| crystal | symmetry | functional | result |
|---|---|---|---|
| Ag2MnPdCl6 | R3 | DFT-HSE06 | size of the largest magnetic moment inside any manganese atomic sphere 4.43 μB; size of the largest magnetic moment inside any palladium atomic sphere 1.27 μB |
| NaTlNiF6 | P-31c | DFT-HSE06 | size of the largest magnetic moment inside any nickel atomic sphere 1.76 μB |
| SrAg2AuBr8 | P2/m | DFT-HSE06 | size of the largest magnetic moment inside any bromine atomic sphere 0.20 μB; size of the largest magnetic moment inside any silver atomic sphere 0.14 μB |
| Tl2TaCl4F2 | C2/m | DFT-HSE06 | size of the largest magnetic moment inside any tantalum atomic sphere 0.33 μB |
| MgFe2SnO6 | R3 | DFT-HSE06 | size of the largest magnetic moment inside any iron atomic sphere 3.98 μB |
| Tl2Mn(SeO4)2·6H2O | P2_1/c | DFT-HSE06 | size of the largest magnetic moment inside any manganese atomic sphere 4.28 μB |
| Sr3Mn2ScO9 | P-3m1 | DFT-HSE06 | size of the largest magnetic moment inside any manganese atomic sphere 2.50 μB; size of the largest magnetic moment inside any oxygen atomic sphere 0.22 μB |
| CsTlVCl6 | C2 | DFT-HSE06 | size of the largest magnetic moment inside any vanadium atomic sphere 0.96 μB |